Computed values

When the point defect As_Se in 1T-TiSe2 [P-3m1] (25% As) is calculated with r2SCAN+D3(BJ), the density of states within about 0.4 eV of the Fermi level is 0.402 states/eV per atom.